First-principles data

- SrLaAgAl (F-43m, no. 216): MACE-MPA-0 (machine-learned potential) (remark: without LO-TO splitting) highest zone-center phonon 159 cm⁻¹
- CuScAl4O8 (R3m, no. 160): DFT-r2SCAN volume 10 Å³ per atom
- CsCl2 (C2/m): DFT-r2SCAN lowest optical phonon at the zone centre (negative if imaginary) 20.70 cm⁻¹
- L11 PtAg: MACE-MPA-0 (machine-learned potential) volume 16 Å³ per atom
- lithium hexafluorotitanate (Li2TiF6) (P-31m, no. 162): r²SCAN+rVV10 formation energy -3.5 eV per atom
- In4GeSb2Se (I-42m): PET-MAD-S 1.6+D3(BJ) (machine-learned potential) elastic constant C44 25.69 GPa, Poisson's ratio (Hill average) 0.326, longitudinal speed of sound in a polycrystal 3.597 km/s, transverse speed of sound in a polycrystal 1.829 km/s, elastic Debye temperature 192.9 K
- SrZnInAl2 (Imm2, no. 44): HISS volume 23 Å³ per atom
- NbAgNi4 (F-43m): DFT-PBEsol highest zone-centre vibration of the computed cell 409.6 cm⁻¹, Poisson's ratio (Hill average) 0.298, longitudinal speed of sound in a polycrystal 6.045 km/s, transverse speed of sound in a polycrystal 3.245 km/s, elastic Debye temperature 467.7 K